First-principles data

Q: What does r2SCAN+SOC give for a nanosheet of ZrSnS4 [#31] (1L nanosheet)?
A: The electron affinity is 6.3 eV.

Q: What does GGA-PBEsol give for a (001)-oriented surface of BiTeS [#12] (11.3 Å thick)?
A: The electron affinity is 4.0 eV.

Task: estimate the HSE result for a (010)-oriented surface of In2PAs [#8] (4.2 Å thick).
Answer: electron affinity 3.3 eV

Task: estimate the HISS result for a (010)-oriented surface of K2CuNbSe4 [#70] (10.0 Å thick).
Answer: electron affinity 3.4 eV

Task: estimate the GGA-PBEsol result for the (001) surface of BaZnCl4 [Pbcn] (3.4 Å film).
Answer: electron affinity 2.6 eV

Q: What does HSE give for the (11-20) surface of YbAl2Si2 [P-3m1] (4.1 Å film)?
A: The electron affinity is 3.7 eV.

Task: estimate the SG4 result for a nanosheet of BaV2F12 [#1] (1L nanosheet).
Answer: electron affinity 6.6 eV

Q: What does GGA-PBEsol give for a (11-20)-oriented surface of Cd2Zn3STe4 [#160] (8.6 Å thick)?
A: The electron affinity is 3.8 eV.

Task: estimate the DFT-LDA result for the (100) surface of CsGeTaS5 [P-1] (13.2 Å film).
Answer: electron affinity 4.0 eV

Q: What does GGA-PBEsol give for a (010)-oriented surface of MgCd3S3Se [#8] (8.3 Å thick)?
A: The electron affinity is 4.2 eV.

Q: What does GGA-PBEsol give for a (001)-oriented surface of Cr2TeO6 [#136] (9.1 Å thick)?
A: The electron affinity is 5.8 eV.

Q: What does BLYP give for a (010)-oriented surface of RbVO3 [#57] (11.3 Å thick)?
A: The electron affinity is 2.8 eV.

Task: estimate the rVV10 result for a nanosheet of ZrMoSe4 [#8] (2L) (remark: doubtful).
Answer: electron affinity 5.7 eV

Q: What does DFT-LDA give for the (001) surface of pyrite-type GeN2 [Pa-3] (11.7 Å film)?
A: The electron affinity is 4.0 eV.

Task: estimate the r2SCAN+D3(BJ) result for a nanosheet of GaSe [#12] (2L).
Answer: electron affinity 3.6 eV
When GaSe (phase not stated) is measured, the electron affinity is 3.35 eV.

Task: estimate the HSE06+D3 result for a nanosheet of Bi2Se2Te [#160] (2L) (remark: doubtful).
Answer: electron affinity 4.4 eV

Task: estimate the r²SCAN result for the (010) surface of SnSeTe [Pnma] (8.1 Å film).
Answer: electron affinity 4.5 eV

Q: What does v2-sregTM give for a (110)-oriented surface of BeSnSb2 [#122] (10.7 Å thick)?
A: The electron affinity is 4.6 eV.

Q: What does HSE give for the (100) surface of K2PtAs2 [Cmcm] (12.6 Å film)?
A: The electron affinity is 2.0 eV.

Q: What does r²SCAN give for a (11-20)-oriented surface of Ti2Fe3Sb2 [#160] (4.2 Å thick)?
A: The electron affinity is 4.0 eV.

Task: estimate the DFT-LDA result for the (001) surface of MgBi2O6 [P42/mnm] (19.6 Å film).
Answer: electron affinity 6.8 eV

Q: What does rMS-RPBEl give for the (100) surface of In2GaAs3 [Cmc21] (12.3 Å film)?
A: The electron affinity is 3.9 eV.

Q: What does TM give for a (100)-oriented surface of Sn2Te5 [#12] (17.5 Å thick)?
A: The electron affinity is 3.8 eV.

Task: estimate the SG4 result for a (010)-oriented surface of K2HgTe2 [#12] (14.1 Å thick).
Answer: electron affinity 2.9 eV